{"compound": "NaInO₂ (sodium indate)", "space_group": "R3̄m, rhombohedral", "system": "+1% uniaxial strain along [0001], other dimensions held", "method": "DFT-PBEsol", "remark": "doubtful", "orientationally averaged effective hole mass (harmonic average) [m₀]": 1.440}
{"compound": "ordered ZnS₀.₅Te₀.₅", "space_group": "P4̄m2, tetragonal", "system": "+2.4% biaxial strain in the (001) plane", "method": "optB86b-vdW", "orientationally averaged effective hole mass (harmonic average) [m₀]": 0.237}
{"compound": "wurtzite ZnO", "space_group": "P63mc", "method": "PBE+D3(BJ)", "orientationally averaged effective hole mass (harmonic average) [m₀]": 0.491, "measured": "hole mass = 0.59 m_e (overall value)"}
{"compound": "α-beryllium sulphate", "method": "DFT (LDA)", "remark": "doubtful", "orientationally averaged effective hole mass (harmonic average) [m₀]": 3.700}
{"compound": "cubic boron arsenide", "space_group": "F4̄3m, cubic", "system": "+4.5% uniaxial strain along [111]", "method": "DFT (LDA)", "orientationally averaged effective hole mass (harmonic average) [m₀]": 0.245}
{"compound": "hexagonal La2O2S", "space_group": "P-3m1", "method": "DFT (LDA)", "orientationally averaged effective hole mass (harmonic average) [m₀]": 1.350}
{"compound": "AlBN₂", "space_group": "P3m1, trigonal", "method": "RPBE", "orientationally averaged effective hole mass (harmonic average) [m₀]": 0.792}
{"compound": "3C-SiC", "space_group": "F-43m", "system": "-1% uniaxial strain along [001]", "method": "GFN1-xTB (tight binding)", "orientationally averaged effective hole mass (harmonic average) [m₀]": 0.726, "strain energy [meV per atom]": 0.860, "σ_uniaxial (tensile > 0) [GPa]": -2.429, "measured": "unstrained SiC (3C, F-43m): hole mass = 0.45 m_e"}
{"compound": "N₂NaTa", "space_group": "R3̄m, rhombohedral", "method": "SCAN", "orientationally averaged effective hole mass (harmonic average) [m₀]": 0.360}
{"compound": "perovskite cesium cadmium fluoride", "method": "DFT-r2SCAN", "remark": "doubtful", "orientationally averaged effective hole mass (harmonic average) [m₀]": 1.079}
{"compound": "CaF2", "space_group": "Fm-3m", "method": "DFT-PBEsol", "orientationally averaged effective hole mass (harmonic average) [m₀]": 1.898}
{"compound": "NaNO2", "space_group": "Imm2", "system": "+0.5% biaxial strain in the (010) plane", "method": "DFT (LDA)", "remark": "doubtful", "orientationally averaged effective hole mass (harmonic average) [m₀]": 8.117}
{"compound": "rutile magnesium fluoride", "system": "+2% uniaxial strain along [001]", "method": "PBE+D3(BJ)", "orientationally averaged effective hole mass (harmonic average) [m₀]": 3.043, "strain energy [meV per atom]": 1.930, "σ_uniaxial (tensile > 0) [GPa]": 3.133}
{"compound": "BaSb₂O₆ (barium antimonate)", "space_group": "P3̄1m, trigonal", "method": "DFT (LDA)", "remark": "doubtful", "orientationally averaged effective hole mass (harmonic average) [m₀]": 2.371}
{"compound": "KLiTe", "space_group": "P4/nmm, tetragonal", "system": "at 4 GPa", "method": "rev-vdW-DF2", "remark": "doubtful", "orientationally averaged effective hole mass (harmonic average) [m₀]": 0.693}
{"compound": "zinc-blende ZnS", "space_group": "F-43m", "system": "-0.8% biaxial strain in the (001) plane", "method": "DFT-PBEsol", "orientationally averaged effective hole mass (harmonic average) [m₀]": 0.355, "arithmetic mean of the Voigt and Reuss shear moduli [GPa]": 34.45, "E_Hill [GPa]": 90.68, "strain energy [meV per atom]": 0.992, "Poisson's ratio (Voigt–Reuss–Hill average)": 0.316, "measured": "unstrained ZnS (sphalerite, F-43m): shear modulus = 31.5 GPa (298 K), Poisson's ratio = 0.29 (CVD material); unstrained ZnS (zinc blende, F-43m): Young's modulus = 74.5 GPa; unstrained ZnS (zincblende, F-43m): hole mass = 0.59 m_e (300 K)"}
{"compound": "BeZnS2", "space_group": "P-4m2", "method": "LDA (VWN)", "orientationally averaged effective hole mass (harmonic average) [m₀]": 0.424}
{"compound": "CdInAlO4", "space_group": "R3m", "method": "PBE+D4+U", "orientationally averaged effective hole mass (harmonic average) [m₀]": 2.770}
{"compound": "antifluorite sodium selenide", "system": "at 3 GPa", "method": "TASK", "orientationally averaged effective hole mass (harmonic average) [m₀]": 1.192}
{"compound": "GaP (gallium(III) phosphide)", "system": "-1.6% biaxial strain in the (001) plane", "method": "AM05", "orientationally averaged effective hole mass (harmonic average) [m₀]": 0.216, "strain energy [meV per atom]": 4.990, "direction-averaged in-plane stress σip (positive for tension) [GPa]": -2.406, "measured": "unstrained GaP (F-43m): hole mass = 0.67 m_e (300 K)"}
{"compound": "InAl2N3", "space_group": "P3m1", "method": "DFT-PBEsol", "remark": "doubtful", "orientationally averaged effective hole mass (harmonic average) [m₀]": 0.536}
{"compound": "ZnSe (zinc(II) selenide)", "system": "on the lattice of ZnS", "method": "LAK", "orientationally averaged effective hole mass (harmonic average) [m₀]": 0.327, "measured": "unstrained ZnSe (zincblende, F-43m): hole mass = 0.6 m_e (300 K)"}
{"compound": "CNNaO", "space_group": "R3m, rhombohedral", "system": "+1.5% biaxial strain in the (0001) plane, other dimensions held", "method": "mBJ", "orientationally averaged effective hole mass (harmonic average) [m₀]": 3.506}
{"compound": "OSTi", "space_group": "P2₁3, cubic", "method": "DFT-PBEsol", "orientationally averaged effective hole mass (harmonic average) [m₀]": 0.639, "arithmetic mean of the Voigt and Reuss shear moduli [GPa]": 61.40, "E_Hill [GPa]": 162.6, "single-crystal elastic constant C11 [GPa]": 242.8, "single-crystal elastic constant C12 [GPa]": 109.7}
{"compound": "AlB3N4", "space_group": "Cm", "method": "DFT-PBEsol", "orientationally averaged effective hole mass (harmonic average) [m₀]": 0.944, "arithmetic mean of the Voigt and Reuss shear moduli [GPa]": 221.0, "E_Hill [GPa]": 535.2, "highest Γ-point phonon frequency of the simulation cell [cm⁻¹]": 1059, "alloy formation enthalpy from the P63mc parent compounds AlN and BN [meV per atom]": 290.4, "Poisson's ratio (Voigt–Reuss–Hill average)": 0.211}
{"compound": "rock-salt calcium sulphide", "method": "DFT-PBE", "orientationally averaged effective hole mass (harmonic average) [m₀]": 0.502}
{"compound": "SnGeO4", "space_group": "Cmmm", "method": "DFT (LDA)", "orientationally averaged effective hole mass (harmonic average) [m₀]": 1.337}
{"compound": "half-Heusler NiSiTi", "system": "+2.4% uniaxial strain along [001], other dimensions held", "method": "TASK", "orientationally averaged effective hole mass (harmonic average) [m₀]": 0.873}
{"compound": "BiNaSe₂", "space_group": "R3̄m, rhombohedral", "method": "DFT-PBE", "remark": "doubtful", "orientationally averaged effective hole mass (harmonic average) [m₀]": 0.753}
{"compound": "cubic boron phosphide", "system": "+1.2% biaxial strain in the (001) plane", "method": "DFT-r2SCAN", "orientationally averaged effective hole mass (harmonic average) [m₀]": 0.246}
{"compound": "AlN₃ScY", "space_group": "P3m1, trigonal", "method": "DFT-PBEsol", "remark": "doubtful: the gap is so narrow that the bands may be inverted", "orientationally averaged effective hole mass (harmonic average) [m₀]": 0.423}
{"compound": "HfS₄Sn", "space_group": "I4̄, tetragonal", "method": "DFT-PBE", "remark": "doubtful: it relaxed to a cell whose proportions differ from the given one's by over 8%", "orientationally averaged effective hole mass (harmonic average) [m₀]": 1.533}